Simulation summary

[DFT-PBE] ordered MoS1.5Se0.5 in P3m1 (remark: doubtful: it includes the strain energy of another functional's geometry): energy of formation = -0.82 eV/atom
[DFT-PBEsol] LaO6SbSrZn in F-43m: energy of formation = -2.34 eV/atom
[DFT-PBEsol] PbSSeZn in P3m1: energy of formation = -0.47 eV/atom
[DFT-PBE] AlAsO4 in P3221: energy of formation = -1.91 eV/atom; vs measured: formation enthalpy = -1431.1 kJ/mol (298.15 K)
[DFT-PBE] RhCo3 in Cmmm: energy of formation = 0.06 eV/atom
[MACE-MPA-0 (machine-learned potential)] WVSb2 in P-6m2 (remark: doubtful: it relaxed to a cell whose proportions differ from the given one's by over 8%): energy of formation = 0.39 eV/atom
[DFT-r2SCAN] NbRu in Cmmm (remark: doubtful: it includes the strain energy of another functional's geometry): energy of formation = -0.10 eV/atom
[DFT-PBE] LaNi2Se6Y in P4/mmm: energy of formation = -0.79 eV/atom
[vdW-DF-cx] PbSiSn3 in R3m: energy of formation = 0.21 eV/atom
[DFT-PBEsol] MoO8V3 in C2/m: energy of formation = -2.31 eV/atom
[PET-OMAD-S (machine-learned potential)] Ag12AuIn3 in Pmmm: energy of formation = -0.05 eV/atom
[DFT-r2SCAN] RbLiSO4 in P63 (remark: doubtful: it includes the strain energy of another functional's geometry): energy of formation = -2.10 eV/atom